When a surface Co atom (bonded to 9 Co, and to Cl of the adsorbate; 0.1 Å above the adsorbate-free surface's top heavy atom; one of 3 alike) beside reacted AlMe2Cl (split into CH3Al (on Co), CH3 (on Co) and Cl (on Co)) on pristine Co(0001) (areal coverage of 1.19 per square nanometer) is calculated with RPBE ΔSCF on r²SCAN+rVV10 geometries (remark: its lab check passed, but had no case like this; its calibration, in a metal, may not carry over; other products may be lower; about the mean of a spin-split line), the core-level Co 2p3/2 binding energy (from the Fermi level, calibrated to one measured line) is 778.10 eV. When a surface Co atom (bonded to 7 Si, and to Si of the adsorbate; 0.5 Å below the adsorbate-free surface's top heavy atom) beside reacted SiH2(NHtBu)2 (split into C8H21N2Si (on Co and Si) and H (on Co and Si)) on Si-terminated bare CoSi2(111) surface (outermost trilayer Si-Co-Si) (areal coverage of 0.91 per square nanometer) is calculated with PBEsol ΔSCF on r²SCAN+rVV10 geometries (remark: its lab check passed, but had no case like this; its calibration, in a metal, may not carry over; other products may be lower), the core-level Co 2p3/2 binding energy (from the Fermi level, calibrated to one measured line) is 778.75 eV.